Simulation summary

According to PET-OMat-S (machine-learned potential), rhombohedral Ba₄Se₃ (R3̄m) (remark: without LO-TO splitting) has a highest optical phonon frequency at Γ of 135 cm^-1.

At the MACE-MPA-0 (machine-learned potential) level, rhombohedral ordered In₀.₈Al₀.₂P₀.₈Sb₀.₂ (R3m) (remark: without LO-TO splitting) shows a highest optical phonon frequency at Γ of 406 cm^-1.

According to r²SCAN, tetragonal Cu₂NiSn (P4/mmm) (-4.5% uniaxial strain along [110]) (remark: without LO-TO splitting) has a highest optical phonon frequency at Γ of 270 cm^-1.

According to SevenNet-l3i5 (machine-learned potential), orthorhombic AgCoW₂ (Pmm2) (remark: without LO-TO splitting) has a highest optical phonon frequency at Γ of 232 cm^-1.

According to MACE-MPA-0 (machine-learned potential), Cu3Co5 (Pmm2) (remark: without LO-TO splitting) has a highest optical phonon frequency at Γ of 258 cm^-1.

At the AM05 level, ReMn2Ga (Fm-3m) (remark: without LO-TO splitting) shows a highest optical phonon frequency at Γ of 315 cm^-1.

At the LDA level, rhombohedral Cl₆InTl (R3̄) (remark: without LO-TO splitting) shows a highest optical phonon frequency at Γ of 284 cm^-1.

According to SevenNet-0 (machine-learned potential), tetragonal Li₂Ni₅Sn (I4/mmm) (remark: doubtful: it relaxed to a cell whose proportions differ from the given one's by over 8%; without LO-TO splitting) has a highest optical phonon frequency at Γ of 510 cm^-1.

According to PET-OMat-S (machine-learned potential), monoclinic Ir₅Mn₂RhZr₈ (Cm) (remark: without LO-TO splitting) has a highest optical phonon frequency at Γ of 224 cm^-1.

According to MACE-MPA-0 (machine-learned potential), Mn2Fe2Ge2N (C2/m) (remark: without LO-TO splitting) has a highest optical phonon frequency at Γ of 453 cm^-1.

At the SevenNet-0 (machine-learned potential) level, rhombohedral LiO₆OsP₂ (R3m) (remark: without LO-TO splitting) shows a highest optical phonon frequency at Γ of 797 cm^-1.

At the GGA-PBEsol level, tetragonal AuCuGe₂La (I4̄m2) (remark: without LO-TO splitting) shows a highest optical phonon frequency at Γ of 246 cm^-1.

According to PET-OMat-S (machine-learned potential), monoclinic Al₂Ti₂W (C2/m) (remark: without LO-TO splitting) has a highest optical phonon frequency at Γ of 348 cm^-1.

At the r²SCAN level, tetragonal ordered NbW₀.₂Mo₀.₈ (P4/mmm) (remark: without LO-TO splitting) shows a highest optical phonon frequency at Γ of 261 cm^-1.

According to r²SCAN, BaSrAu2S2F2 (P4mm) (remark: without LO-TO splitting) has a highest optical phonon frequency at Γ of 296 cm^-1.

According to PET-OMat-S (machine-learned potential), rhombohedral GdHfN₂ (R3̄m) (remark: without LO-TO splitting) has a highest optical phonon frequency at Γ of 528 cm^-1.